r2SCAN gives a neutral H interstitial in Au8In (space group C2/m) (27-atom cell, In-rich) an E$_f$ of 0.92 eV.